We ran optB88-vdW//r2SCAN+rVV10 on MoO2Cl2 adsorbed on a full inhibitor layer of 1,3-diisopropylimidazol-2-ylidene (bound by IiPr → C9H15N2* + ½ H2; 2.0 per nm²) on bare Mo(110) (1.54 nm² cell) (remark: not checked against measurements; the adsorbed precursor is ionized, so this holds only at about one per cell; the reference layer relaxed to a lower form) and found that its molecular adsorption energy (negative if bound) is -1.45 eV.

We ran transition-state theory on rev-vdW-DF2//r2SCAN+rVV10 on HfCl4 adsorbed on a full inhibitor layer of phenol (bound by phenol + OH* → C6H5O* + H2O; 4.1 per nm²), less one molecule per cell, on amorphous SiO2 surface bearing 4.1 OH groups per nm² (simulation cell cross-section 1.45 nm²) (remark: not checked against measurements; one patch of a glass that a learned potential made; the slab has a lower form; with estimated vibrations) and found that its Arrhenius activation energy of molecular desorption (250 °C) is 0.41 eV, its log10 of the rate constant of molecular desorption in s⁻¹ (150 °C) is 11.5 and its log10 of the rate constant of molecular desorption in s⁻¹ (250 °C) is 12.5.

We ran transition-state theory on optB88-vdW//r2SCAN+rVV10 on the reaction Ge-H* + MoF6 → Ge-F* + MoHF5 on 2×1-reconstructed Ge(100) with both atoms of each dimer terminated by one H apiece (lateral cell area 1.28 nm², under 10 Pa of gas) (remark: not checked against measurements) and found that its Arrhenius activation energy of desorption of the gaseous product (250 °C) is 0.70 eV and its log10 of the rate constant of desorption of the gaseous product in s⁻¹ (250 °C) is 10.6.

When the reaction C2H6Si* → CH3* + CH3Si* at a full inhibitor layer of dichlorodimethylsilane (bound by SiMe2Cl2 → SiC2H6* + 2 Cl*; 2.0 per nm²) on W(110) (clean surface) (simulation cell cross-section 1.48 nm²) is calculated with transition-state theory on r2SCAN+rVV10 (remark: this method missed its lab check on layers' densities and losses; other bonds change too; with estimated vibrations), the Arrhenius activation energy of the forward reaction (250 °C) is 0.43 eV, the log10 of the prefactor of the forward reaction in s⁻¹ (250 °C) is 13.2, the log10 of the rate constant of the forward reaction in s⁻¹ (250 °C) is 9.1 and the log10 of the forward rate per site in s⁻¹, ignoring the reverse reaction (250 °C) is 9.1.

When H2 adsorbed on amorphous HfO2 with 6.7 OH per nm², carrying the product of O-H* + Ru(dmpd)2 → O-Ru(dmpd)* + Hdmpd (1.19 nm² cell, gas at 10 Pa) is calculated with transition-state theory on rev-vdW-DF2//r2SCAN+rVV10 (remark: not checked against measurements; one patch of a glass that a learned potential made; the precursor's own reaction is doubtful), the log10 of the equilibrium fractional coverage by the intact molecule, ignoring reactions (250 °C) is -8.0.

We ran transition-state theory on optB88-vdW//r2SCAN+rVV10 on tricarbonyl(trimethylenemethane)ruthenium adsorbed on a full inhibitor layer of thiophene (bound by thiophene → C4H3S* + ½ H2; 4.7 per nm²), less one molecule per cell, on bare Cu(111) (1.48 nm² cell) (remark: not checked against measurements; the inhibitors move aside, over an unknown barrier; with estimated vibrations) and found that its log10 of the rate constant of molecular desorption in s⁻¹ (150 °C) is 8.3, its log10 of the rate constant of molecular desorption in s⁻¹ (250 °C) is 10.1 and its log10 of the rate constant of molecular desorption in s⁻¹ (350 °C) is 11.3.

We ran rev-vdW-DF2//r2SCAN+rVV10 on the reaction [C8H20NSi]* + Hf(NMe2)4 → NMe2* + [C8H20NSi]Hf(NMe2)3* (Hf(NMe2)4 = tetrakis(dimethylamido)hafnium) at a full inhibitor layer of butyl(dimethylamino)dimethylsilane (bound by SiMe2(nBu)(NMe2) → SiC8H20N* + ½ H2; 1.9 per nm²), less one molecule per cell, on Ru(0001) (clean surface) (simulation cell cross-section 1.57 nm²) (remark: not checked against measurements) and found that its reaction energy (from the separated reactants to the adsorbed products) is -0.30 eV.

When the reaction N-H* + MoOCl4 → N-MoOCl3* + HCl on NH2/H-terminated Si(100)-(2×1) (one of each per dimer, all NH2 on the same side of the dimer row) (lateral cell area 1.18 nm², under 10 Pa of gas) is calculated with transition-state theory on optB88-vdW//r2SCAN+rVV10 (remark: r2SCAN+rVV10 missed its lab check on sticking probabilities; an electron probably moves on adsorption; the adsorbed by-product has given its proton to another atom; the path was followed in a higher electronic state), the log10 of the net rate per site in s⁻¹, ignoring competing reactions (150 °C) is 4.0, the log10 of the net rate per site in s⁻¹, ignoring competing reactions (250 °C) is 4.1, the log10 of the net rate per site in s⁻¹, ignoring competing reactions (350 °C) is 4.1 and the log10 of the net rate per site in s⁻¹, ignoring competing reactions (450 °C) is 3.8.